[r2SCAN meta-GGA] aluminum arsenide (F-43m, #216), fully relaxed (111)[1-10] shear deformation: d(Al–As) of the most stretched bond at shear strain γ = 0% = 2.457 Å, d(Al–As) of the most stretched bond at shear strain γ = 1.4% = 2.458 Å, d(Al–As) of the most stretched bond at shear strain γ = 3.5% = 2.458 Å, d(Al–As) of the most stretched bond at shear strain γ = 7% = 2.462 Å, d(Al–As) of the most stretched bond at shear strain γ = 10.5% = 2.467 Å, d(Al–As) of the most stretched bond at shear strain γ = 14% = 2.473 Å